Computed values

Q: What does DFT (PBEsol) give for CaNiSi2 in Cmcm?
A: The formation enthalpy is -0.66 eV per atom.

Task: estimate the hybrid DFT (HSE06) result for IrV7 in I4/mmm.
Answer: formation enthalpy -0.36 eV per atom

Task: estimate the AM05 result for CaCl4Pd in I4/mcm.
Answer: formation enthalpy -1.46 eV per atom

Q: What does hybrid DFT (HSE06) give for C3Fe4O in R-3m (remark: doubtful: the cell isn't fully relaxed)?
A: The formation enthalpy is 0.43 eV per atom.

Task: estimate the rev-vdW-DF2 result for Se7Sn8Te in Cm.
Answer: formation enthalpy -0.44 eV per atom

Task: estimate the r²SCAN+rVV10 result for HfS2Se2Ta in P-3m1.
Answer: formation enthalpy -1.39 eV per atom

Task: estimate the WC result for GeNi6Ti in P4/mmm.
Answer: formation enthalpy -0.41 eV per atom

Q: What does MS1 give for NbRu2Al in Fm-3m?
A: The formation enthalpy is -0.77 eV per atom.